Calculated properties

crystal  space group  case  method  remark  local magnetic moment on the Ir atom in charge state +1, within its PAW sphere [μ_B]  local magnetic moment on the Ir atom in charge state 0, within its PAW sphere [μ_B]  local magnetic moment on the Ir atom in charge state -1, within its PAW sphere [μ_B]
Mg1 Se4 Zn3  P-43m, #215  Ir_Mg, an ordered alloy  r2SCAN meta-GGA  the spin is unsure  1.13  1.77  1.27